First-principles data

r2SCAN run on (010)-oriented InAu3Y3Mg2 surface (space group Amm2), 19.5 Å thick film finished: γ_surf = 1.4 J m-2